DFT results

MgTe<sub>2</sub>O<sub>5</sub> (Pbcn, orthorhombic), nitrogen at the oxygen position, Wyckoff site 4c, atomic coordinates 0, 0.44, 0.25 by HSE06 (remark: further charges may be stable) -> (0/-1) thermodynamic transition level above the valence band edge 0.36 eV, (0/-1) thermodynamic transition level below the conduction band edge 3.01 eV
AgCd2InS4 (I-42m), N on S's site, in the growth that favours it most by r²SCAN+rVV10 with HSE06 band edges -> formation energy with the Fermi level at midgap 3.96 eV